Computed values

Within r2SCAN-D4//ωB97X-D3(BJ), cleavage of the SnI₂–I bond in gas-phase SnI₃ (remark: not checked against measurements) is found to have a bond dissociation energy at 0 K of 1.18 eV.